Simulation summary

| Formula | Symmetry | System | Theory | Result |
|---|---|---|---|---|
| wurtzite BeO | - | +2.4% biaxial strain in the (10-10) plane, other dimensions held | DFT-PBEsol | mean NN distance 1.660 angstrom; minimum first-shell distance around Be 1.660 angstrom; longest Be–neighbour distance in the first coordination sphere 1.690 angstrom |
| WS2 | - | two-dimensional (2D) nanosheet | DFT (LDA) | mean NN distance 2.386 angstrom; thickness between the outermost atoms 3.121 angstrom; cell parameter a 3.125 angstrom; ⟨d⟩ from the S site to its 3 NNs 2.386 angstrom |
| orthorhombic Sn2ZrBa3O9 | Cmmm, orthorhombic | on the lattice of Ba3ZrTi2O9 | DFT-r2SCAN | mean NN distance 2.194 angstrom; ⟨d⟩ from the Sn site to its 5 NNs 2.027 angstrom |
| cubic BiPtLu | F-43m, cubic | on the lattice of LaPtBi | DFT-PBE | mean NN distance 3.017 angstrom; ⟨d⟩ from the Lu site to its 4 NNs 3.017 angstrom |